With ωB97M-V/SMD//B3LYP-D4 with no outer waters, we obtain for TeO(C3H3O4)2(OH)3⁻ (aq) (octahedral, singlet, ligand bound by 2 carboxyl O, protonated at carboxyl O ×2; ligand, in any protonation state: malonate) a lowest Wiberg bond order from Te to the ligand's carboxyl O of 0.36, a highest Wiberg bond order from Te to the ligand's carboxyl O of 0.39, a Wiberg bond order from Te to oxo of 0.99, a lowest Wiberg bond order from Te to hydroxide of 0.60 and a highest Wiberg bond order from Te to hydroxide of 0.64.